DFT results

We ran HSE06 on NbK3O2SeS in Cmm2, No. 35 and found that its theoretical density is 2.521 g/cm3, its ⟨dNN⟩ is 2.315 Å, its a is 9.449 Å, its unit-cell parameter b is 10.51 Å and its lattice parameter c is 9.374 Å. We ran LDA on rubidium dibromoiodate (RbIBr2) in R-3m, No. 166 (under uniaxial strain of -1.2% in the [0001] direction) and found that its me* is 0.79 mₑ. We ran r2SCAN on silver(I) dicyanamide (AgC2N3) in Pnma, No. 62 (biaxially strained by -3% in the (001) plane) and found that its d_max from Ag to its first coordination shell is 2.069 Å and its strain component in the direction normal to (001) is 4.485 %. When AlMo4GeC2 in P-6m2, No. 187 is calculated with r2SCAN, the theoretical density is 7.936 g/cm3, the ⟨dNN⟩ is 2.272 Å, the a is 3.072 Å, the lattice parameter c is 12.99 Å and the average distance from the Mo site to its 3 nearest neighbors is 2.120 Å. When Ga6AsSb5 in R3 is calculated with PET-OMAD-S (machine-learned potential), the E_f is -0.14 eV/atom. We ran r2SCAN+rVV10 on Mo3NbTa2 in R-3m, No. 166 and found that its E_f is 0.03 eV/atom. We ran LDA on elemental nitrogen (N) in C2/c, No. 15 (external pressure of 6 GPa) and found that its mh* (harmonic average over directions) is 2.981 mₑ. When Y3O4Br in P4/mmm, No. 123 is calculated with mTASK (remark: doubtful), the mh* (harmonic average over directions) is 1.142 mₑ.